crystal & space group & theory & lattice constant a [Å] & c-axis length [Å] \\
\hline
hexagonal MoS2TaTe2 & P-6m2, #187 & rev-vdW-DF2 & 3.318 & 13.56 \\